Computed values

compound & symmetry & functional & result \\
\hline
Cl6 I1 Na1 & No. 15 & r²SCAN+rVV10 & V$_{zz}$ at the Na nucleus 0.59 ×10²¹ V/m²; η$_Q$(Na) 0.04; absolute value of the nuclear quadrupole coupling constant of sodium 1.49 MHz; highest-frequency Na NQR line 0.745 MHz; V$_{zz}$ at the I nucleus -2.37 ×10²¹ V/m²; η$_Q$(I) 0.97 \\
Ba-Y-Ga compound BaY$_2$Ga$_6$ & No. 191 & DFT (r2SCAN) & V$_{zz}$ at the Ba nucleus 0.85 ×10²¹ V/m²; η$_Q$(Ba) 0.00; absolute value of the nuclear quadrupole coupling constant of barium 4.87 MHz; highest-frequency Ba NQR line 2.44 MHz; V$_{zz}$ at the Y nucleus 1.56 ×10²¹ V/m²; η$_Q$(Y) 0.00 \\